Computed values

## cubic diamond (C), substitutional Na atom, charge -1, spin 1, about C2v symmetry
DD-PBE0 on HSE06 geometries results
remark: such values missed their lab check; not corrected for spin contamination
spin-spin contribution to the zero-field splitting D: -2775 MHz
magnitude of the zero-field splitting parameter E (spin-spin contribution only): 769 MHz